Calculated properties

Calculations on SnPdCuAg in Pm (under biaxial strain of +2.4% in the (100) plane, other dimensions fixed) with DFT (r2SCAN) yield a mean nearest-neighbour distance of 2.787 Å, a minimum distance from Cu to its nearest neighbors of 2.769 Å and a largest Cu–ligand distance in the first coordination shell of 3.110 Å.
Calculations on a sheet of GaS with DFT (PBEsol) yield a mean nearest-neighbour distance of 2.350 Å, a thickness d from the bottommost to the topmost atom of 5.134 Å, a cell length a of 3.588 Å, a b of 21.47 Å and a ⟨d$_{NN}$⟩ (S site, 3-fold coordination) of 2.355 Å.